Compound  Case  Method  Remark  ΔEB(Ga 1s, initial state) with respect to the pristine-film Ga average [eV]  Initial-state gallium 1s core-electron binding energy minus that of the same atom without the defect [eV]
a-InGaZnO4 obtained at a quenching rate of 270 K ps⁻¹  Ga atom (neighbours O at 1.83, 1.86 and 1.86 Å; H at 1.63 Å; nearest metal Zn at 2.90 Å; 1.63 Å from the defect) at an O vacancy holding one H (charge +1; as H on metal; the missing O was bonded to 2 In, 1 Ga and 1 Zn; nearest metals Ga at 1.8 Å, In at 2.2 Å, In at 2.3 Å, Zn at 2.4 Å and In at 3.6 Å)  r2SCAN  not checked against measurements; a learned potential made the glass; without the cell's charged background, about 0.2 eV higher per unit of positive charge; with the core hole its sign may differ  0.32  0.47